Compound	System	Method	Einstein frequency along the stiffest axis (all other atoms fixed) [cm^-1]	ν̃_E (intermediate-stiffness axis, all other atoms fixed) [cm^-1]	Einstein wavenumber along the softest principal axis (all other atoms fixed) [cm^-1]
α-quartz SiO2	lithium-boron pair (Li(i)–B(Si)), charge 0, C1 but nearly C2 symmetry, atom: the defect's B, with 4 O and 1 Li as neighbours	r²SCAN	917	831	730
Si	oxygen-selenium pair (O(i)–Se(Si)), charge +2, Cs symmetry, atom: the defect's O, with 2 Si as neighbours	r²SCAN	1008	253	152
4H-SiC	substitutional phosphorus on the silicon site (P(Si)), 4H polytype, charge +1, C3v symmetry, atom: the defect's P, with 4 C as neighbours	r²SCAN	519	517	513